Simulation summary

When Ni$_{4}$AuSn$_{3}$ [P4/mmm, no. 123] is calculated with DFT (PBEsol), the elastic constant C33 is 172.3 GPa, the elastic constant C44 is 43.65 GPa, the Poisson's ratio (Hill average) is 0.406, the longitudinal speed of sound in a polycrystal is 4.090 km/s, the transverse speed of sound in a polycrystal is 1.624 km/s and the elastic Debye temperature is 223.0 K. When RuSi [R-3m] is calculated with DFT (PBEsol), the elastic constant C33 is 388.8 GPa, the elastic constant C44 is 159.0 GPa, the Poisson's ratio (Hill average) is 0.311, the longitudinal speed of sound in a polycrystal is 7.086 km/s, the transverse speed of sound in a polycrystal is 3.711 km/s and the elastic Debye temperature is 534.9 K. When NbSiC$_{2}$ [P6$_{3}$mc, no. 186] is calculated with DFT (PBEsol), the elastic constant C33 is 395.1 GPa, the elastic constant C44 is 42.51 GPa, the Poisson's ratio (Hill average) is 0.320, the longitudinal speed of sound in a polycrystal is 7.905 km/s, the transverse speed of sound in a polycrystal is 4.065 km/s and the elastic Debye temperature is 589.7 K. We ran hybrid DFT (HSE06) on SrLaZn$_{3}$In [P3m1, no. 156] and found that its elastic constant C33 is 53.44 GPa, its elastic constant C44 is 18.96 GPa, its Poisson's ratio (Hill average) is 0.247, its longitudinal speed of sound in a polycrystal is 3.634 km/s, its transverse speed of sound in a polycrystal is 2.105 km/s and its elastic Debye temperature is 234.0 K. We ran DFT (PBEsol) on CuIn$_{4}$AlSe$_{8}$ [P$\bar{4}$2m, no. 111] and found that its elastic constant C33 is 47.29 GPa, its elastic constant C44 is 24.99 GPa, its Poisson's ratio (Hill average) is 0.272, its longitudinal speed of sound in a polycrystal is 3.289 km/s, its transverse speed of sound in a polycrystal is 1.841 km/s and its elastic Debye temperature is 204.4 K. When LaPtGe$_{2}$Sn [I4mm, no. 107] is calculated with rev-vdW-DF2, the elastic constant C33 is 115.6 GPa, the elastic constant C44 is 11.84 GPa, the Poisson's ratio (Hill average) is 0.392, the longitudinal speed of sound in a polycrystal is 3.549 km/s, the transverse speed of sound in a polycrystal is 1.498 km/s and the elastic Debye temperature is 177.3 K. When Hf$_{2}$Ta$_{2}$CN$_{3}$ [P3m1, no. 156] is calculated with DFT (PBEsol), the elastic constant C33 is 588.1 GPa, the elastic constant C44 is 136.4 GPa, the Poisson's ratio (Hill average) is 0.262, the longitudinal speed of sound in a polycrystal is 6.088 km/s, the transverse speed of sound in a polycrystal is 3.455 km/s and the elastic Debye temperature is 513.5 K. When AlB$_{2}$ (aluminum diboride) [P6/mmm, no. 191] is calculated with DFT (PBEsol), the elastic constant C33 is 396.5 GPa, the elastic constant C44 is 57.30 GPa, the highest zone-centre vibration of the computed cell is 996.3 cm⁻¹, the Poisson's ratio (Hill average) is 0.217, the longitudinal speed of sound in a polycrystal is 10.83 km/s and the transverse speed of sound in a polycrystal is 6.512 km/s. We ran DFT (PBEsol) on TiNb$_{2}$Mo$_{2}$N$_{5}$ [P3m1, no. 156] and found that its elastic constant C33 is 747.4 GPa, its elastic constant C44 is 192.1 GPa, its Poisson's ratio (Hill average) is 0.243, its longitudinal speed of sound in a polycrystal is 8.734 km/s, its transverse speed of sound in a polycrystal is 5.090 km/s and its elastic Debye temperature is 777.2 K. When Ti$_{2}$SnSe$_{6}$ [P$\bar{3}$m1, no. 164] is calculated with rVV10, the elastic constant C33 is 40.78 GPa, the elastic constant C44 is 9.37 GPa and the Poisson's ratio (Hill average) is 0.276. When Mg$_{2}$Y$_{2}$ZnAu$_{3}$ [I4mm, no. 107] is calculated with hybrid DFT (HSE06), the elastic constant C33 is 116.6 GPa, the elastic constant C44 is 38.36 GPa, the Poisson's ratio (Hill average) is 0.287, the longitudinal speed of sound in a polycrystal is 3.668 km/s, the transverse speed of sound in a polycrystal is 2.005 km/s and the elastic Debye temperature is 243.0 K. We ran WC on Cs$_{3}$F$_{2}$Cl [P$\bar{3}$m1, no. 164] and found that its elastic constant C33 is 33.10 GPa, its elastic constant C44 is 14.37 GPa, its Poisson's ratio (Hill average) is 0.305, its longitudinal speed of sound in a polycrystal is 2.877 km/s, its transverse speed of sound in a polycrystal is 1.523 km/s and its elastic Debye temperature is 162.9 K. When Zr$_{2}$IrNi$_{3}$ [R$\bar{3}$m, no. 166] is calculated with DFT (PBEsol), the elastic constant C33 is 337.3 GPa, the elastic constant C44 is 99.73 GPa, the Poisson's ratio (Hill average) is 0.303, the longitudinal speed of sound in a polycrystal is 5.595 km/s, the transverse speed of sound in a polycrystal is 2.976 km/s and the elastic Debye temperature is 408.4 K. We ran WC on Ca$_{3}$SeC$_{3}$ [P$\bar{6}$m2, no. 187] and found that its elastic constant C33 is 131.1 GPa, its elastic constant C44 is 27.17 GPa, its Poisson's ratio (Hill average) is 0.291, its longitudinal speed of sound in a polycrystal is 5.882 km/s, its transverse speed of sound in a polycrystal is 3.193 km/s and its elastic Debye temperature is 401.0 K. We ran DFT (PBEsol) on Y$_{5}$In [P4/mmm, no. 123] and found that its elastic constant C33 is 64.11 GPa, its elastic constant C44 is 42.18 GPa, its Poisson's ratio (Hill average) is 0.262, its longitudinal speed of sound in a polycrystal is 3.946 km/s, its transverse speed of sound in a polycrystal is 2.241 km/s and its elastic Debye temperature is 240.6 K. We ran rev-vdW-DF2 on SnZrSe$_{4}$ [I$\bar{4}$, no. 82] and found that its elastic constant C33 is 32.31 GPa, its elastic constant C44 is 12.13 GPa, its Poisson's ratio (Hill average) is 0.297, its longitudinal speed of sound in a polycrystal is 2.499 km/s, its transverse speed of sound in a polycrystal is 1.343 km/s and its elastic Debye temperature is 141.7 K.